Calculated properties

When interstitial Ir in monoclinic HfO2 [P21/c] (charge 0, spin 1/2, about C1 symmetry, nucleus: O with 1 Ir at 2.08 Å and 3 Hf at 2.14 to 2.16 Å, 2.08 Å from the atom with the most spin) is calculated with r2SCAN on HSE06 geometries (remark: this charge is never the stable one), the ¹⁷O quadrupolar coupling constant CQ is -4.13 MHz and the Voronoi spin population of the atom is 0.016 electrons.
We ran r2SCAN on HSE06 geometries on a niobium-on-zirconium substitution paired with a fluorine-on-oxygen substitution (Nb_Zr–F_O) in m-ZrO2 (charge 0, spin 1, on the O site with 3 Zr at a mean 2.09 Å, about C1 symmetry, nucleus: O with 3 Zr at 2.13 to 2.23 Å and 1 Nb at 2.20 Å, 2.2 Å from the atom with the most spin) and found that its ¹⁷O quadrupolar coupling constant CQ is -0.66 MHz and its Voronoi spin population of the atom is 0.065 electrons.